Q: What does r2SCAN meta-GGA give for tetragonal Y₂FeAl₈ (P4/mmm, no. 123)?
A: The spin polarisation of the current, negative for the minority spin is 0.00 %, the lowest plasma frequency of any direction is 3.15 eV, the highest plasma frequency of any direction is 3.38 eV, the resistivity times mean free path is 25.4 10⁻¹⁶ Ω m², the resistivity times mean free path, along the best axis is 24.4 10⁻¹⁶ Ω m² and the resistivity times mean free path, along the worst axis is 27.6 10⁻¹⁶ Ω m².

Task: estimate the r2SCAN meta-GGA result for tetrataenite (FeNi).
Answer: spin polarisation of the current, negative for the minority spin 38 %, lowest plasma frequency of any direction 7.18 eV, highest plasma frequency of any direction 7.52 eV, resistivity times mean free path 6.5 10⁻¹⁶ Ω m², resistivity times mean free path, along the best axis 6.1 10⁻¹⁶ Ω m² and resistivity times mean free path, along the worst axis 7.4 10⁻¹⁶ Ω m²

Task: estimate the r2SCAN meta-GGA result for tetragonal Fe₂Al₃ (I4/mmm, no. 139).
Answer: spin polarisation of the current, negative for the minority spin 0.00 %, lowest plasma frequency of any direction 1.66 eV, highest plasma frequency of any direction 3.44 eV, resistivity times mean free path 16.7 10⁻¹⁶ Ω m², resistivity times mean free path, along the best axis 12.7 10⁻¹⁶ Ω m² and resistivity times mean free path, along the worst axis 43.9 10⁻¹⁶ Ω m²

Q: What does r2SCAN meta-GGA give for SrCu2Al3 (Cmcm)?
A: The spin polarisation of the current, negative for the minority spin is 0.00 %, the lowest plasma frequency of any direction is 2.21 eV, the highest plasma frequency of any direction is 3.64 eV, the resistivity times mean free path is 32.4 10⁻¹⁶ Ω m², the resistivity times mean free path, along the best axis is 25.2 10⁻¹⁶ Ω m² and the resistivity times mean free path, along the worst axis is 52.9 10⁻¹⁶ Ω m².

Task: estimate the r2SCAN meta-GGA result for tetragonal FeCo₂ (I4/mmm, no. 139).
Answer: spin polarisation of the current, negative for the minority spin 64 %, lowest plasma frequency of any direction 6.97 eV, highest plasma frequency of any direction 7.25 eV, resistivity times mean free path 7.5 10⁻¹⁶ Ω m², resistivity times mean free path, along the best axis 6.9 10⁻¹⁶ Ω m² and resistivity times mean free path, along the worst axis 9.1 10⁻¹⁶ Ω m²

Q: What does r2SCAN meta-GGA give for hexagonal HfCoGa (P6̄2m, no. 189)?
A: The spin polarisation of the current, negative for the minority spin is 12 %, the lowest plasma frequency of any direction is 2.20 eV, the highest plasma frequency of any direction is 3.26 eV, the resistivity times mean free path is 21.2 10⁻¹⁶ Ω m², the resistivity times mean free path, along the best axis is 15.8 10⁻¹⁶ Ω m² and the resistivity times mean free path, along the worst axis is 25.5 10⁻¹⁶ Ω m².

Task: estimate the r2SCAN meta-GGA result for orthorhombic TaRhAl (Pnma, no. 62).
Answer: spin polarisation of the current, negative for the minority spin 0.00 %, lowest plasma frequency of any direction 2.74 eV, highest plasma frequency of any direction 3.06 eV, resistivity times mean free path 17.7 10⁻¹⁶ Ω m², resistivity times mean free path, along the best axis 15.5 10⁻¹⁶ Ω m² and resistivity times mean free path, along the worst axis 20.5 10⁻¹⁶ Ω m²

Task: estimate the r2SCAN meta-GGA result for MnIrSi (Pnma).
Answer: spin polarisation of the current, negative for the minority spin 0.00 %, lowest plasma frequency of any direction 0.47 eV, highest plasma frequency of any direction 0.53 eV, resistivity times mean free path 411.7 10⁻¹⁶ Ω m², resistivity times mean free path, along the best axis 379.0 10⁻¹⁶ Ω m² and resistivity times mean free path, along the worst axis 449.9 10⁻¹⁶ Ω m²

Task: estimate the r2SCAN meta-GGA result for monoclinic Dy₂NiIr (P2₁/m, no. 11).
Answer: spin polarisation of the current, negative for the minority spin 0.00 %, lowest plasma frequency of any direction 3.09 eV, highest plasma frequency of any direction 3.93 eV, resistivity times mean free path 18.4 10⁻¹⁶ Ω m², resistivity times mean free path, along the best axis 16.2 10⁻¹⁶ Ω m² and resistivity times mean free path, along the worst axis 25.0 10⁻¹⁶ Ω m²

Task: estimate the r2SCAN meta-GGA result for tetragonal MnFe₃Al₄ (I4/mmm, no. 139).
Answer: spin polarisation of the current, negative for the minority spin -27 %, lowest plasma frequency of any direction 3.25 eV, highest plasma frequency of any direction 3.38 eV, resistivity times mean free path 16.8 10⁻¹⁶ Ω m², resistivity times mean free path, along the best axis 16.7 10⁻¹⁶ Ω m² and resistivity times mean free path, along the worst axis 16.9 10⁻¹⁶ Ω m²

Q: What does r2SCAN meta-GGA give for CeCoAl4 (Pmma)?
A: The spin polarisation of the current, negative for the minority spin is 7 %, the lowest plasma frequency of any direction is 1.69 eV, the highest plasma frequency of any direction is 1.74 eV, the resistivity times mean free path is 48.8 10⁻¹⁶ Ω m², the resistivity times mean free path, along the best axis is 42.3 10⁻¹⁶ Ω m² and the resistivity times mean free path, along the worst axis is 56.3 10⁻¹⁶ Ω m².

Task: estimate the r2SCAN meta-GGA result for D022 NbAl₃.
Answer: spin polarisation of the current, negative for the minority spin 0.00 %, lowest plasma frequency of any direction 1.54 eV, highest plasma frequency of any direction 1.76 eV, resistivity times mean free path 77.6 10⁻¹⁶ Ω m², resistivity times mean free path, along the best axis 63.7 10⁻¹⁶ Ω m² and resistivity times mean free path, along the worst axis 87.0 10⁻¹⁶ Ω m²

Task: estimate the r2SCAN meta-GGA result for TaRh6In5 (Cmmm).
Answer: spin polarisation of the current, negative for the minority spin 0.00 %, lowest plasma frequency of any direction 2.42 eV, highest plasma frequency of any direction 5.33 eV, resistivity times mean free path 18.2 10⁻¹⁶ Ω m², resistivity times mean free path, along the best axis 9.9 10⁻¹⁶ Ω m² and resistivity times mean free path, along the worst axis 41.5 10⁻¹⁶ Ω m²

Q: What does r2SCAN meta-GGA give for Heusler Co₂TiGa?
A: The spin polarisation of the current, negative for the minority spin is 0.00 %, the lowest plasma frequency of any direction is 3.80 eV, the highest plasma frequency of any direction is 3.80 eV, the resistivity times mean free path is 18.1 10⁻¹⁶ Ω m², the resistivity times mean free path, along the best axis is 18.1 10⁻¹⁶ Ω m² and the resistivity times mean free path, along the worst axis is 18.1 10⁻¹⁶ Ω m².

Q: What does r2SCAN meta-GGA give for Mn6Co5Ge (Imm2)?
A: The spin polarisation of the current, negative for the minority spin is 100 %, the lowest plasma frequency of any direction is 2.19 eV, the highest plasma frequency of any direction is 2.68 eV, the resistivity times mean free path is 26.1 10⁻¹⁶ Ω m², the resistivity times mean free path, along the best axis is 22.8 10⁻¹⁶ Ω m² and the resistivity times mean free path, along the worst axis is 29.7 10⁻¹⁶ Ω m².

Task: estimate the r2SCAN meta-GGA result for rhombohedral Ti₃Co₄Ga (R3̄m, no. 166).
Answer: spin polarisation of the current, negative for the minority spin 100 %, lowest plasma frequency of any direction 2.29 eV, highest plasma frequency of any direction 2.57 eV, resistivity times mean free path 29.0 10⁻¹⁶ Ω m², resistivity times mean free path, along the best axis 25.2 10⁻¹⁶ Ω m² and resistivity times mean free path, along the worst axis 31.4 10⁻¹⁶ Ω m²